{"formula": "tetragonal rutile SnO2", "case": "palladium incorporated on the tin sublattice, charge -1, spin 1/2, about C2h symmetry, nucleus: Sn with 6 O at 1.99 to 2.08 Å, 3.72 Å from the atom with the most spin, mean of 2 alike", "xc": "PBEsol on HSE06 geometries", "integrated spin magnetization in the atom's Voronoi volume [electrons]": 0.003}
{"formula": "tungsten nitride (WN)", "sg": "Pm-3m", "case": "O_i migration, at rest O takes a site of N and pushes that atom out", "xc": "PBEsol on rescaled r2SCAN geometries", "remark": "not checked against measurements; the lowest interstitial has a host atom off its site, which may take a high barrier to reach; in the undisturbed crystal it would dissolve less, bind to vacancies much more strongly and perhaps move faster; the barrier for three-dimensional diffusion is at rougher settings; one hop wasn't confirmed by a DFT saddle, so a barrier may be higher; a lower path may have been missed; reaching this path from the most stable site may cost more", "Em (3D diffusion, without ZPE) [eV]": 5.53, "3D diffusion barrier with r2SCAN zero-point correction [eV]": 5.53}
{"formula": "amorphous In-Ga-Zn oxide (In:Ga:Zn = 1:1:4)", "case": "Zn atom (bonded to 4 O at 1.96 to 2.10 Å), defect-free, quenched sample 5", "xc": "LAK on r2SCAN geometries", "remark": "such values missed their lab check; a learned potential made the glass", "zinc-67 quadrupolar coupling C_Q [MHz]": 23.6}
{"formula": "vapor-phase conversion of PtF6 to Pt(N(CH3)2)F5 by protonolysis with HN(CH3)2 (byproduct HF)", "xc": "PW6B95-D3(BJ)//ωB97X-D3(BJ)", "remark": "the same calculation in ωB97M-V missed its lab check on activation energies; spin-contaminated; strong spin-orbit coupling is left out", "enthalpy of activation at 298 K (singlet pathway, from separated reactants) [kJ/mol]": -117.2}